Simulation summary

Arsenic replacing oxygen in baddeleyite-type hafnia (on the O site with 4 Hf neighbours at a mean 2.20 Å, net spin 1 μB at charge +4 and 0 μB at charge +3) was studied in DD-r2SCAN (remark: it has rearranged away from the named sites; one charge is never the lowest (negative U); an unsure charge correction; the host also self-traps holes; such values missed their lab check), where its emission width at 0 K (hole capture at charge +3) equals 0.48 eV.